- MgSc2Te4 (R-3m): GW (G0W0@r2SCAN) calculated smallest direct gap 2.678 eV
- chalcopyrite-type CuPN₂, -2.4% [001] uniaxial strain: WC calculated smallest direct gap 2.106 eV